Computed values

Within HSE06+D3(BJ), a two-dimensional crystal of Bi3 In1 Sb2 Te9 (No. 8) (2L) is found to have a theoretical smallest direct gap of 0.897 eV and a hole mass (harmonic mean over directions) of 1.067 m_e. Within r²SCAN+rVV10, nickel on the zinc site (NiZn) in zinc metagermanate ilmenite (substituted fraction x = 1/8) is found to have a net spin moment of the cell of 2 μB and a largest spin moment on one atom of 1.690 μB.